Calculated properties

Task: estimate the HSE06 result for the v_{N}–Sc_{Ga} center in gallium nitride (charge -1, spin 1, about Cs symmetry, nucleus: Ga with 3 N at 1.99 to 2.00 Å, 2.87 Å from the atom with the most spin) (remark: the ground state is unsure).
Answer: ⁶⁹Ga quadrupole coupling constant 11.2 MHz, η_Q 0.84, net unpaired spin inside the atomic Voronoi polyhedron 0.273 electrons, PAW-sphere s spin population of the atom 0.073 electrons, site-projected net spin of p character (PAW sphere) 0.080 electrons and atomic d spin population ρ_d (PAW sphere) 0.011 electrons

Task: estimate the HSE06 result for a Rh_{Ga} center in beta-gallium oxide (C2/m, No. 12) (charge +1, spin 1/2, on the Ga site with 6 O at a mean 2.00 Å, about Cs symmetry, nucleus: Ga with 4 O at 1.82 to 1.90 Å, 3.34 Å from the atom with the most spin).
Answer: ⁶⁹Ga quadrupole coupling constant 21.1 MHz, η_Q 0.17, net unpaired spin inside the atomic Voronoi polyhedron 0.004 electrons, PAW-sphere s spin population of the atom 0.001 electrons, site-projected net spin of p character (PAW sphere) 0.003 electrons and atomic d spin population ρ_d (PAW sphere) 0.001 electrons